DFT results

PET-OMat-S (machine-learned potential) run on rhombohedral CsNa2Au3Sb2 in R-3m (remark: without LO-TO splitting) finished: maximum zone-center phonon frequency (no LO-TO splitting) = 184 cm⁻¹
PBEsol run on cubic CoPt7 in Fm-3m (remark: without LO-TO splitting) finished: maximum zone-center phonon frequency (no LO-TO splitting) = 211 cm⁻¹
PET-OMat-S (machine-learned potential) run on Mg2CdZnSe4 in I-42m (remark: without LO-TO splitting) finished: maximum zone-center phonon frequency (no LO-TO splitting) = 280 cm⁻¹
PET-MAD-S 1.6 (machine-learned potential) run on tetragonal AuCu2Hg in I-4m2 (remark: without LO-TO splitting) finished: maximum zone-center phonon frequency (no LO-TO splitting) = 152 cm⁻¹
rVV10 run on triclinic C6H6N2O2Te in P-1, at a pressure of 2 GPa (remark: without LO-TO splitting) finished: maximum zone-center phonon frequency (no LO-TO splitting) = 3332 cm⁻¹
r2SCAN run on tetragonal Pb4SSe2Te in P4/mmm (remark: without LO-TO splitting) finished: maximum zone-center phonon frequency (no LO-TO splitting) = 179 cm⁻¹
SevenNet-l3i5 (machine-learned potential) run on trigonal NiCu5Al4 in P3m1 (remark: without LO-TO splitting) finished: maximum zone-center phonon frequency (no LO-TO splitting) = 326 cm⁻¹
MACE-MPA-0 (machine-learned potential) run on Ta3Rh3Cu4 in P3m1 (remark: without LO-TO splitting) finished: maximum zone-center phonon frequency (no LO-TO splitting) = 191 cm⁻¹
PBEsol run on rhombohedral Sc3Zr2N4 in R-3m (remark: without LO-TO splitting) finished: maximum zone-center phonon frequency (no LO-TO splitting) = 581 cm⁻¹
MACE-MPA-0 (machine-learned potential) run on Ca2IrBiO6 in R-3 (remark: without LO-TO splitting) finished: maximum zone-center phonon frequency (no LO-TO splitting) = 563 cm⁻¹
PBEsol run on cubic Ba2PbTiO6 in Fm-3m, (001) in-plane biaxial strain of +3% (remark: without LO-TO splitting) finished: maximum zone-center phonon frequency (no LO-TO splitting) = 700 cm⁻¹
HSE06 run on KHgBr3 in Pm-3m (remark: without LO-TO splitting) finished: maximum zone-center phonon frequency (no LO-TO splitting) = 139 cm⁻¹